An ordered monolayer of the alcohol C10H5F17O (R-OH → RO* + H*, R = 1H,1H,2H,2H-perfluorodecyl, H* on a surface anion) on bare hexagonal La2O3(0001) (2.99 molecules per nm², 2 per cell) was studied in r2SCAN+rVV10 on rev-vdW-DF2 geometries (remark: not checked against measurements; includes a rearrangement of the surface), where its reaction energy per molecule relative to the uncoated surface and gas-phase molecules (negative = favorable) equals -2.17 eV. initially bare GaN(10-10), after replacing 2 N by 3 O at 1.0 places per nm² (simulation cell with a 0.99 nm² cross-section parallel to the surface) was studied in r2SCAN+rVV10, where its N_broken (back bonds, per cell) equals 0. Within r2SCAN+rVV10//rev-vdW-DF2, SiH3CH3* dissociation into CH3* and SiH3* on W(110) (remark: the same calculation in rev-vdW-DF2 missed its lab check; it probably has a faster way to split) is found to have a forward barrier Ea,fwd, referenced to the adsorbed reactant of 1.14 eV and a transition-state energy relative to the gas-phase reactant of -2.18 eV. Within r2SCAN with half a core hole, an O atom (neighbours Ga at 1.82 Å (which has 4 O), In at 2.06 Å (6 O), In at 2.06 Å (6 O)) in amorphous indium-gallium oxide (2:1 In:Ga) (pristine, quenched model 7, 1 eV broadening, energies calibrated against the measured ZnO peak) (remark: not checked against measurements; a learned potential made the glass) is found to have a σ_peak (O K-edge absorption, 1st of 4 peaks) of 0.75 Mb, a σ_peak (O K-edge, 2nd of 4 peaks) of 0.71 Mb, an absolute height of the 3rd of 4 oxygen K-edge absorption peaks of 0.90 Mb and a σ_peak (O K-edge, peak 4 of 4) of 0.52 Mb. the reaction SiH2Cl2* → SiHCl2* + H* on Si-terminated TaSi2(10-12) precovered with 3.9 N(CH3)2 per nm² (1.53 nm² cell) was studied in harmonic transition-state theory on rev-vdW-DF2 (remark: this method missed its lab check on clean surfaces' barriers; an adsorbed state may be short-lived; it may split as it lands; the layer rearranges into a higher form than its reference, and a lower one may exist; getting through the layer probably has a higher barrier), where its log10(k1/s⁻¹), forward step, T = 200 °C equals 9.8, its log10(k1/s⁻¹), forward step, T = 300 °C equals 10.0 and its log10(k1/s⁻¹), forward step, T = 400 °C equals 10.2. A magnesium dopant on an aluminum site next to a magnesium dopant on an aluminum site in θ-Al2O3 [C2/m, monoclinic] (charge 0, spin 1, on the Al site with 6 O at a mean 1.93 Å and the Al site with 6 O at a mean 1.93 Å, about Ci symmetry, nucleus: Mg with 6 O at 1.96 to 2.13 Å, part of the defect, 2.13 Å from the atom with the most spin, mean of 2 alike) was studied in HSE (remark: the sign means little, as η is near 1), where its ²⁵Mg nuclear quadrupole coupling constant equals 8.70 MHz and its asymmetry parameter η equals 0.93. Within HSE06 ΔSCF on r2SCAN+rVV10 geometries, a surface O atom (bonded to H and Ga, and to Ga of the adsorbate; 0.3 Å below the adsorbate-free surface's top heavy atom; one of 2 alike) beside the adsorbed product of the step O-GaMe2* → O-Ga(CH2)* + CH4 (earlier: GaMe3 binds at O-H and loses Me as CH4) on hydroxylated β-Ga2O3(010), with 5.8 terminal OH and 5.8 bridging OH per nm² (coverage 0.73 per nm²) (remark: its lab check passed, but had no case like this; the product may have lower forms) is found to have an O 1s BE (vs. E_vac of the adsorbate-free surface, one-point calibration to experiment) of 537.74 eV and an oxygen 1s core-electron binding energy shift (ΔCEBE) from the same level in the substrate of 1.99 eV. Within RPBE//r2SCAN+rVV10, the reaction CoBr* + Cl* + HBr(g) → CoBr2* + HCl(g) at the added Co atom (originally bonded to 4 Cl) on CoCl2(10-14) + 1 CoCl2 unit (simulation cell with a 1.49 nm² cross-section parallel to the surface) (remark: not checked against measurements; its electronic state is in doubt) is found to have a reaction energy of ligand uptake of -0.17 eV.